[r²SCAN+rVV10] MgCd2Zn3O6 (R3): calculated VBM–CBM gap = 1.11 eV
[DFT-r2SCAN] NaLiSiH6 (F-43m), (110) surface, 10.0 Å film: shortest interatomic distance = 1.533 Å
[SevenNet-l3i5+D3(BJ) (machine-learned potential)] Al2AsP (P-4m2), neutral Al-on-As antisite, 32-atom cell, from the pure elements: defect formation energy = 3.22 eV
[DFT-PBE] In4GaPAs4 (Imm2), (010) surface, 8.4 Å film (remark: doubtful: it includes the strain energy of another functional's geometry): E_surf = 0.47 J/m²
[DFT-r2SCAN] Pt3ZnS4O2 (Amm2) (remark: doubtful: it includes the strain energy of another functional's geometry): enthalpy of mixing ΔH_mix from the Cmmm end members Pt3ZnO6 and Pt3ZnS6 = 66.24 meV/atom
[DFT-PBE] trigonal Ta6C2N (P312), (11-20) face, 10.8 Å thick film: average nearest-neighbour interatomic distance = 2.120 Å, slab thickness d between the centres of the outermost atoms = 9.458 Å, shortest interatomic distance = 2.026 Å
[DFT-r2SCAN] monoclinic TaWMo3 (Cm), (010) face, 6.7 Å thick film: E_vac − EF = 4.76 eV
[SevenNet-l3i5 (machine-learned potential)] trigonal Cd5ZnS2Se4 (P3m1), neutral Zn interstitial (Zn_i), 36 atoms per supercell, pure elements as reference: defect formation energy = 1.34 eV